Calculations on strontium titanium oxide (R3m) with GW (G₀W₀@PBE) yield a theoretical E_g^dir of 3.816 eV. As measured, SrTiO3 (cubic perovskite, Pm-3m) has a smallest direct gap of 3.75 eV (Γ-Γ). Calculations on Cs₂TlVF₆ (Fm-3m) with GGA-PBE yield a net magnetization of 0.20 Bohr magnetons per atom.